Calculated properties

According to r²SCAN+rVV10, antipolar orthorhombic (Pbca) ZrO2 with Sr on 6.25% of the cation sites and compensating vacancies on 3.12% of the O sites (clamped to the polar phase's (111) plane at 0% biaxial strain, in its own lowest orientation, one quasi-random Zr30Sr2O62 cell) has an effective coordination of Sr atoms of 7.3, a mean bond length around Sr of 2.532 angstrom, an effective coordination of Zr atoms of 6.5, a mean bond length around Zr of 2.141 angstrom, an effective coordination of O atoms of 3.3 and a mean bond length around O of 2.144 angstrom.